Within HSE06 hybrid DFT, Co2RuSi2 [Fmmm] is found to have a density of states within about 0.4 eV of the Fermi level of 0.588 states/eV per atom and a highest zone-centre vibration of the computed cell of 547.0 cm⁻¹.